{"formula": "alpha-cristobalite SiO2 (101) surface carrying 4.9 × 10¹⁴ single silanols/cm²", "case": "band of the O-H stretch of weakly hydrogen-bonded OH bonded to Si (one mode per cell) at the reacting site before the step O-Ru(C5H5)* + H2O → O-Ru(OH)* + CpH (earlier: RuCp2 binds at O-H and loses Cp as CpH), 1.6 nm² per periodic cell", "xc": "rev-vdW-DF2", "average length of the stretching bonds [angstrom]": 0.981}
{"formula": "β-Si3N4(0001) functionalized with OH at 6.0/nm² and NH at 6.0/nm²", "case": "band of the Si-O stretch of OH bonded to Si (4 modes per cell) at the reacting site before the step O-H* + Hf(NMe2)4 → O-Hf(NMe2)3* + HNMe2, 1.5 nm² per periodic cell", "xc": "PBEsol", "average length of the stretching bonds [angstrom]": 1.638}